Simulation summary

Formula; Case; Method; Remark; Mean cation q_Bader (cation layer 7 from the +P face) [e]; Mean cation q_Bader (cation layer 8 from the +P face) [e]; Mean cation q_Bader (cation layer 9 from the +P face) [e]; Mean cation q_Bader (cation layer 10 from the +P face) [e]
unsupported (111) nanosheet comprising 10 cationic layers of orthorhombic Pca21-HfO2; polar axis c, with 4 H2O taken up on each face and 1 × (H⁺ taken off on the positive face and H⁺ added on the negative face) per 45 Å² cell; r2SCAN+rVV10; not checked against measurements; 2.66; 2.67; 2.66; 2.66